DFT results

Au at the Σ13 (320)[001] symmetric tilt grain boundary in fcc Cu, one solute per 0.69 nm² of GB, occupying the most loosely packed Cu site
functional: r2SCAN meta-GGA
remark: this method missed its lab check
segregation energy ΔE_seg from a bulk Cu substitutional site (negative if bound): -0.65 eV